Simulation summary

We ran r2SCAN on calcium copper nitride (Ca2CuN2) in #139 and found that its lattice constant a is 3.531 Å and its lattice constant c is 12.29 Å.